Calculated properties

Task: estimate the HSE06 result for a complex of the Ga vacancy and a H interstitial in wurtzite GaN [P63mc] (charge +1, spin 3/2, about Cs symmetry, nucleus: Ga with 4 N at 1.93 to 1.95 Å, 1.95 Å from the atom with the most spin, mean of 2 alike) (remark: a state with opposed spins is lower; the ground state is unsure).
Answer: e²qQ/h for ⁶⁹Ga 12.5 MHz, asymmetry parameter η 0.02, net spin within the atom's Voronoi cell -0.003 electrons, spin-up minus spin-down s occupation in the atom's PAW sphere -0.005 electrons, p-orbital spin population in the atom's PAW sphere -0.010 electrons and integrated d spin density inside the atomic PAW sphere 0.010 electrons